intermetallic Ni3CuInBi (space group P3m1)
functional: PBEsol
E_f: 0.05 eV per atom

Sn8S4SeTe3 (space group C2/m)
functional: MACE-MPA-0 (machine-learned potential)
E_f: -0.36 eV per atom

K2SrCd2Te4 (potassium strontium cadmium telluride) (space group C2/m), (010) biaxial strain, ε = -1.6%
functional: PBEsol
E_strain: 2.478 meV/atom
direction-averaged in-plane stress σ_ip (positive for tension): -0.640 GPa

LiHg2TlTe4 (lithium mercury thallium telluride) (space group C2)
functional: HSE06
calculated electronic band gap: 0.71 eV

intermetallic Ti3VCo4 (space group P4/mmm)
functional: SevenNet-l3i5 (machine-learned potential)
remark: doubtful: it relaxed to a cell whose proportions differ from the given one's by over 8%
E_f: -0.33 eV per atom

intermetallic CaPt2ZnGa (space group P4/nmm)
functional: PBEsol
lowest ω_opt(Γ) (< 0 if imaginary): 47.25 cm^-1

Eu2H3Cl (space group P-3m1), (0001) biaxial strain, ε = +1.6%
functional: HSE06
maximum atom-resolved spin moment: 6.716 Bohr magnetons
direction-averaged in-plane stress σ_ip (positive for tension): 1.620 GPa

C26H26I2N2S3 (space group P-1)
functional: rVV10
remark: without LO-TO splitting
highest phonon wavenumber at q = 0 (without LO–TO splitting): 3118 cm^-1